Computed values

We ran phonons alone in PBEsol, at 300 K on Sc₂PCl₂ [No. 164] and found that its electron mean free path λ (300 K) is 10.2 nm. We ran phonons alone in PBEsol, at 300 K on W2IrN [P-6m2] and found that its electron mean free path λ (300 K) is 5.6 nm. We ran phonons alone in PBEsol, at 300 K on BaAu₂H₂ [No. 187] and found that its electron mean free path λ (300 K) is 9.4 nm. We ran phonons alone in PBEsol, at 300 K on Pd5InAs [P4/mmm] and found that its electron mean free path λ (300 K) is 31.9 nm.